Calculated properties

cubic RuCo2Mg3 (Fd-3m, #227); r2SCAN meta-GGA; largest local moment 1.58 Bohr magnetons; μ0M 0.44 T; Fermi-level spin polarization magnitude 51 %; energy change from FM to the most stable non-FM ordering 16 meV per magnetic atom
monoclinic Pt3C (P2_1/m, #11); r2SCAN meta-GGA (remark: the magnetic order is undecided); largest local moment 0.22 Bohr magnetons; μ0M 0.11 T; Fermi-level spin polarization magnitude 9 %; energy change from FM to the most stable non-FM ordering 0.0 meV per magnetic atom
monoclinic NiTi2Ge2 (C2/m, #12); r2SCAN meta-GGA (remark: the magnetic order is undecided); largest local moment 0.09 Bohr magnetons; μ0M 0.02 T; Fermi-level spin polarization magnitude 17 %; energy change from FM to the most stable non-FM ordering 1 meV per magnetic atom
orthorhombic Cu3Ru2 (Immm, #71); r2SCAN meta-GGA (remark: the magnetic order is undecided); largest local moment 0.90 Bohr magnetons; μ0M 0.39 T; Fermi-level spin polarization magnitude 8 %; energy change from FM to the most stable non-FM ordering 2 meV per magnetic atom